DFT results

Within DFT-r2SCAN, Ti₂GeC MAX phase is found to have a phonon-limited resistivity at 300 K of 19 μΩ cm. When Ti2GeC (P63/mmc) is measured, the resistivity is 30 μΩ cm (211 MAX phase, 300 K).